First-principles data

Formula  Space group  Case  Theory  Remark  Result  lab value
Nb2O5  Pmmn  -  GGA-PBE  -  calculated band gap Eg 2.1 eV  Nb2O5 (U3O8 type): band gap 3.3 eV
LiSrB3S6  Cc  -  PBE+D3  -  electron band mass 1.98 m₀  -
Ge3Sn5  Cm  -  GFN1-xTB (tight binding)  -  V/N 30 Å³/atom  -
(001) CuNi3Sn2 surface  Immm  12.8 Å film  GGA-PBE  -  average nearest-neighbor distance ⟨dNN⟩ 2.545 Å; extent of the slab's atomic coordinates along the surface normal 10.52 Å; minimum distance between any two atoms 2.468 Å  -
BiSb3Se2Te4  -  neutral Te vacancy (site 1 of 4) in a sheet, 20-atom cell  PBE+rVV10L  doubtful  conduction band minimum below the vacuum level 4.3 eV  -
InGaS2  R3m  sheet, 3 layers  r2SCAN+D3(BJ)  -  cleavage energy Ecl 0.3 J m⁻²  -
1T-stannic selenide  P-3m1  nanosheet, 3 layers  DFT-LDA  -  cleavage energy Ecl 0.2 J m⁻²  -
CrP  -  (001) film, about 9 Å thick, with As for the outermost P  GGA-PBE  doubtful  average nearest-neighbor distance ⟨dNN⟩ 2.334 Å; separation of the outermost nuclei along the surface normal 8.756 Å; nearest-neighbor distance between a substituted site and the rest of the film 2.479 Å  -
(111) face-centered cubic palladium surface  -  4.5 Å film  GGA-PBE  -  mean density of states in a window of roughly ±0.2 eV centred on EF 2.363 states/eV per atom  -
(100) Ga2Al3P2As3 surface  Imm2  8.0 Å film  r2SCAN meta-GGA  doubtful: it includes the strain energy of another functional's geometry  γ_surf 0.9 J m⁻²  -
(110) B1 potassium fluoride surface  -  9.4 Å film  GGA-PBEsol  -  VBM depth below vacuum 5.6 eV  KF (Fm-3m): ionisation energy 10.44 eV (photoelectric threshold)
InAlO3  R3c  -  DFT-LDA  -  formation energy -2.7 eV per atom  -
TaNb3S8  Cmmm  -  GGA-PBEsol  -  formation energy -1.0 eV per atom  -
Li2SiO3 (dilithium metasilicate)  Cmc2_1  -  GGA-PBEsol  -  formation energy -2.6 eV per atom  formation enthalpy -1648.1 kJ/mol (298 K)
moissanite-6H (carborundum)  -  neutral C_Si (site 1 of 3), 48-atom cell  GGA-PBEsol  -  mean radial displacement of the defect's first coordination shell (positive outward) -0.193 Å; maximum host-atom displacement 0.227 Å  -
LiMg3Ag4  Im-3m  Mn_Li, 1 in 4  r2SCAN meta-GGA  doubtful: it includes the strain energy of another functional's geometry  substitution energy E_sub 0.5 eV  -
PtTe  R-3m  -  PW91  -  mean density of states in a window of roughly ±0.2 eV centred on EF 0.469 states/eV per atom; average Fermi velocity 8.029 10⁵ m/s  -
ZrHfTi2O8  P-1  -  MACE-MPA-0 (machine-learned potential)  -  V/N 12 Å³/atom  -
InC  Fm-3m  -  r2SCAN meta-GGA  -  mean density of states in a window of roughly ±0.4 eV centred on EF 0.506 states/eV per atom  -
CsKTeCl6  F-43m  -  revPBE+D3  -  bulk modulus 19 GPa  -
MnAsO3  R3m  (11-20) surface, 8.2 Å film  GGA-PBEsol  -  highest spin magnetic moment among all atomic sites 3.766 Bohr magnetons  -
SnSb (tin antimonide)  I-4m2  (100)-oriented surface, 5.9 Å film  GGA-PBE  -  γ_surf 0.2 J m⁻²  -
Ba5Sr3Zn4S12  Pm  -  PET-MAD-S 1.6+D3(BJ) (machine-learned potential)  -  formation energy -2.1 eV per atom  -
Mg3CdO4  P3m1  -  GGA-PBEsol  doubtful  ⟨ε∞⟩ 3.727; static refractive index n(0) averaged over directions 1.930  -
(100) Nb2WRuN3 surface  Imm2  8.4 Å film  GGA-PBEsol  -  mean density of states in a window of roughly ±0.2 eV centred on EF 0.488 states/eV per atom  -
Hg2PBr  R3m  (11-20) surface, 6.4 Å film  revPBE  -  calculated Eg (direct) 2.235 eV  -
RhNiAl2  P4/mmm  -  GGA-PBEsol  -  unit-cell parameter a 2.930 Å; c-axis length 5.811 Å; mass density 7.173 g/cm3; average nearest-neighbor distance ⟨dNN⟩ 2.513 Å; minimum distance between any two atoms 2.496 Å  -
PtNi2CuAl6  P3m1  Cd_Al (next to 6 Ni), 1 in 18  r2SCAN meta-GGA  doubtful  substitution energy E_sub 1.5 eV  -
zinc-blende ZnSe  -  -  revPBE  doubtful: it includes the strain energy of another functional's geometry  formation energy -0.6 eV per atom  formation enthalpy -163 kJ/mol
WMo3S3Te5  P1  F_S (site 3 of 3), 1 in 6  rVV10  doubtful: it relaxed to a cell whose proportions differ from the given one's by over 8%  substitution energy E_sub -0.3 eV  -
SnGeSb2Te5  Cm  (010) surface, 6.2 Å film  GGA-PBEsol  -  VBM depth below vacuum 4.5 eV  -
(11-20) InAlPAs surface  R3m  8.2 Å film  GGA-PBEsol  -  γ_surf 0.7 J m⁻²  -